Computed values

compound, space group, case, method, remark, result
SnZrTe₂S₂, -, sheet, DFT (LDA), -, workfunction 5.8 eV
Cd₇MgS₄Se₄, "P1, No. 1", "Zn(Cd) defect (site 2 of 7), 1 out of 14", DFT (r2SCAN), -, energy of substitution -0.1 eV
Al₄Ga₃P₇, "R3, No. 146", -, hybrid DFT (HSE06), -, unit-cell edge length a 10.24 Å; length of lattice vector c 9.478 Å
ZnPd₆La₂, "P3̄m1, No. 164", "(101̄0) face, thickness t = 9.9 Å", DFT-PBEsol, -, average DOS within approximately ±0.2 eV of the Fermi level 0.372 states/eV per atom
Al₃AuY₄, "P4/mmm, No. 123", "(110) face, thickness t = 7.6 Å", TM, doubtful: it includes the strain energy of another functional's geometry, E_surf 1.4 J/m²
Al₂V₃C, "P4₁32, No. 213", "B(C) defect, 1 out of 4", HISS, -, average DOS within approximately ±0.4 eV of the Fermi level 0.325 states/eV per atom
Mo₄W₄Nb₃, -, "(100) film, ca. 14 Å thick, in the ordered crystal's own setting, outermost W sites occupied by Al", HISS, -, theoretical Eg 0.0 eV
Zn13Al2, R-3m, "neutral Al interstitial, 30-atom cell", HISS, -, average DOS within approximately ±0.4 eV of the Fermi level 0.187 states/eV per atom
NaCuF₃ (sodium trifluorocuprate), "Pnma, No. 62", "(001) face, thickness t = 8.1 Å", r2SCAN+D4, -, electron affinity χ 5.4 eV
InGa4Al2As7, R3m, "neutral Ga vacancy (site 3 of 4), 42-atom cell", hybrid DFT (HSE06), "doubtful: the run may have ended in a false, metastable or unconverged electronic or spin state", theoretical widest DOS gap near the Fermi level EF 0.338 eV; theoretical energy separation between the highest filled and lowest empty states 0.000 eV; total spin moment ms of the cell 0.000 μB; max. atomic spin moment ms 0.143 μB
HgCd₄S₄Se, "P1, No. 1", "Sb(S) defect (site 4 of 4), 1 out of 16", DFT-PBEsol, -, energy of substitution 2.0 eV
Sn₆Cu₄AuCo, "P3̄m1, No. 164", -, HISS, -, average DOS within approximately ±0.4 eV of the Fermi level 0.291 states/eV per atom
La2GaSi3, Fmmm, -, DFT-PBEsol, -, average DOS within approximately ±0.4 eV of the Fermi level 0.591 states/eV per atom
Al₅FeRu₄, "P4/mmm, No. 123", "Al(Ru)⁰ defect (8-fold site), 40 atoms per supercell, pure elements as reference", r2SCAN+rVV10, doubtful: it includes the strain energy of another functional's geometry, defect formation energy -0.3 eV
BeCN2, -, "(100) film, about 9 Å thick (on the ordered crystal's own axes)", hybrid DFT (HSE06), -, electron affinity χ 1.6 eV
Co₂RhIr₅Zr₈, "Cm, No. 8", -, r2SCAN+rVV10, -, average DOS within approximately ±0.4 eV of the Fermi level 0.620 states/eV per atom; ΔH_mix relative to Zr₄Rh₃Co (Pm) and Zr₄Ir₃Co (Pm) -7.289 meV per atom